First-principles data

Crystal, Symmetry, Functional, Result, measured
CaMg2NiGe3, C2/m, r2SCAN, volumetric mass density 4.60 g/cm³; signed distance to the hull of all other phases (positive above) 77 meV per atom; cohesive energy per atom 3.51 eV atom⁻¹; N(E_F) 0.28 per eV per atom, -
Pb4SeS3, R-3m, r2SCAN+rVV10, volumetric mass density 7.75 g/cm³; signed distance to the hull of all other phases (positive above) 4 meV per atom; cohesive energy per atom 3.71 eV atom⁻¹, -
SrAg, Cmcm, revTPSS, volumetric mass density 5.23 g/cm³; N(E_F) 0.61 per eV per atom, "SrAg (orthorhombic, Pnma): density 5.13 g/cm³ (X-ray diffraction)"
Ti3Mn2In, P4/mmm, r2SCAN, volumetric mass density 6.79 g/cm³; signed distance to the hull of all other phases (positive above) 46 meV per atom; cohesive energy per atom 3.99 eV atom⁻¹; N(E_F) 0.40 per eV per atom, -